Computed values

We ran DFT-HSE06 on Ni2MoTi3 (110) (space group P4/mmm) (8.7 Å film) and found that its work function Φ is 4.28 eV.
We ran DFT-r2SCAN on the (100) surface of MgZr2In (space group I4/mmm) (10.9 Å film) and found that its work function Φ is 3.87 eV.
We ran DFT-PBEsol on the (10-10) surface of PdWP2 (space group P63/mmc) (11.8 Å film) and found that its work function Φ is 4.94 eV.
We ran DFT-PBEsol on SnGe5 (001) (space group P21/m) (10.1 Å film, hydrogen-capped) and found that its work function Φ is 4.40 eV.
When CuIr4RuW2 (11-20) (space group P3m1) (6.8 Å film) is calculated with DFT-r2SCAN, the work function Φ is 4.56 eV.
We ran r2SCAN+SOC on Ir3MoTi4 (100) (space group I4/mmm) (6.6 Å film) and found that its work function Φ is 4.57 eV.
We ran HSE03+SOC on full-Heusler Pd2MgSb (110) (4.6 Å film) and found that its work function Φ is 4.08 eV.
When the (100) surface of YPdAuAg (space group I-4m2) (8.3 Å film) is calculated with DFT-HSE06, the work function Φ is 3.71 eV.
When the (101) surface of Nb2Rh (space group I4/mcm) (8.0 Å film) is calculated with vdW-DF-C09, the work function Φ is 4.06 eV.
We ran vdW-DF-cx on a (001) thin film of In2PdSr2 (about 11 Å thick (on the ordered crystal's own axes), with Sn for the outermost In) and found that its work function Φ is 3.31 eV.
When the (100) surface of Co2NiAgAl4 (space group Cmmm) (12.1 Å film) is calculated with DFT-r2SCAN, the work function Φ is 3.99 eV.
When GaPt4Sc5 (110) (space group P4/mmm) (4.6 Å film) is calculated with vdW-DF-C09, the work function Φ is 3.36 eV.
When BiCd2Ag3O6 (010) (space group C2/m) (15.2 Å film) is calculated with DFT-PBEsol (remark: doubtful), the work function Φ is 5.08 eV.
We ran rev-vdW-DF2 on Pd2Ca4N (100) (space group I4/mmm) (9.3 Å film) and found that its work function Φ is 2.93 eV.
We ran DFT-PBEsol on TiHfN2 (010) (space group Pmmn) (4.4 Å film) and found that its work function Φ is 2.84 eV.
We ran r2SCAN+SOC on the (100) surface of BaZn2Al5 (space group Immm) (10.6 Å film) and found that its work function Φ is 3.64 eV.
We ran DFT-r2SCAN on the (100) surface of Ta2NbGa2 (space group P4/mbm) (3.4 Å film) and found that its work function Φ is 4.52 eV.
When NiPt2Fe (100) (space group I-4m2) (3.7 Å film) is calculated with HISS (remark: doubtful), the work function Φ is 4.74 eV.
We ran DFT-PBEsol on LiRb2As (010) (space group Cmcm) (12.3 Å film) (remark: doubtful) and found that its work function Φ is 2.61 eV.
We ran HSEsol on Ba2As (100) (space group I4/mmm) (9.8 Å film) and found that its work function Φ is 1.97 eV.
When the (100) surface of Ba2LaRh (space group P4/nmm) (10.2 Å film) is calculated with HISS+SOC, the work function Φ is 2.39 eV.
We ran DFT-HSE06 on the (100) surface of Fe2PtNi (space group I4/mmm) (3.6 Å film) and found that its work function Φ is 4.50 eV.
When Cr5V (010) (space group Cmmm) (6.0 Å film) is calculated with DFT-HSE06, the work function Φ is 4.89 eV.
We ran r2SCAN+D3(BJ)-ATM on Au5Ta (110) (space group C2/m) (5.6 Å film) and found that its work function Φ is 4.84 eV.